At the HSE level, an N vacancy with added O near the interface of SiO2 on the polar faces of GaN (1.3 Å into the GaN from interface 1, the Ga face, (0001), of GaN against SiO2) (remark: one site in one model; the defect moves or rebonds away from this site; not checked against measurements) shows a binding energy of O relative to a free O atom (positive if bound), charge state +1 before and after binding of 6.96 eV.

At the HISS + transition-state theory with r2SCAN prefactors level, H interstitial in amorphous In-Ga-Zn-O (In:Ga:Zn = 1:1:2) (162-atom sample no. 7) (remark: a learned potential made the glass; the activation energy is too high, to judge by measurements; corrected for the glass's own relaxation) shows a log₁₀(D / cm² s⁻¹) in charge state +1 at 100 °C of -17.6, a log₁₀(D / cm² s⁻¹) in charge state +1 at 200 °C of -14.1, a log₁₀(D / cm² s⁻¹) in charge state +1 at 300 °C of -11.9 and a log₁₀(D / cm² s⁻¹) in charge state +1 at 400 °C of -10.4.

According to r2SCAN with half a core hole, an O atom (of a hydroxyl; neighbours Zn at 2.12 Å (which has 4 O), In at 2.17 Å (5 O), In at 2.21 Å (6 O); H at 0.986 Å; 0.99 Å from the defect) at interstitial H (charge +1; as a hydroxyl; nearest metals In at 2.5 Å, Zn at 2.6 Å, In at 2.6 Å, Zn at 2.7 Å and Ga at 2.9 Å) in low-density a-InGaZnO$_{4}$ (ρ = 5.53 g/cm³) (1 eV broadening, energy scale calibrated to ZnO's measured peak) (remark: such values missed their lab check; a learned potential made the glass; includes a lasting rearrangement of the glass) has an O K-edge absorption onset at a cross section of 0.25 Mb of 533.33 eV, an absorption-weighted mean photon energy ⟨E⟩ at the O K edge from 528 to 548 eV of 539.97 eV and a photon energy at the only peak of the oxygen K-edge X-ray absorption spectrum of 540.5 eV.

According to transition-state theory on ωB97M-V//r2SCAN+rVV10 with a CCSD(T) cluster correction, the etch step (*Si)2(*SiH)SiH + H2(g) → (*Si)(*SiH)SiH2 + *SiH (H2 breaking the Si-Si back bond) on mono-H-terminated Si(100)-(2×1) (one H bonded to each dimer atom) (1.18 nm² cell) (remark: r2SCAN+rVV10 missed its lab check on barriers) has a log10 of the rate of passing over the activation barrier in s⁻¹ per available site, gas reactant at 1 Torr, 25 °C of -44.5, a log10 of the rate of passing over the activation barrier in s⁻¹ per available site, gas reactant at 1 Torr, 250 °C of -23.7 and a log10 of the rate of passing over the activation barrier in s⁻¹ per available site, gas reactant at 1 Torr, 600 °C of -12.6.